First-principles data

compound  symmetry  system  method  remark  result
Zn3CuS4  P-43m  +2% uniaxial strain along [111]  DFT (PBEsol)  -  volume per atom 18.8 Å^3/atom
In2Ga2SSe3  #6  -  PET-OMAD-S+D3(BJ) (machine-learned potential)  -  E_f -0.50 eV atom⁻¹
ZrSnPtSe3Te3  #8  +2.4% biaxial strain in the (100) plane  SG4  -  electronic density of states near the Fermi level (within about 0.4 eV) 0.277 states/eV per atom
FeGaO4  #109  -1.6% biaxial strain in the (001) plane  DFT (PBEsol)  -  calculated energy band gap 0.00 eV
Ni5FeCo4  #123  on the lattice of Mn5FeCo4  DFT (PBEsol)  -  elastic stiffness c44 126.9 GPa; maximum site-projected spin moment 2.819 Bohr magnetons
Sn2PtS3Se3  #156  -1.6% biaxial strain in the (0001) plane  rev-vdW-DF2  -  E_strain 5.275 meV per atom; mean in-plane stress σ∥ (positive = tensile) -2.329 GPa
InCr5S8  #12  -  vdW-DF2  -  net magnetization 1.06 μ_B/atom
CuNiS2  #194  -  MACE-MPA-0 (machine-learned potential)  without LO-TO splitting  highest Γ-point phonon frequency 412 1/cm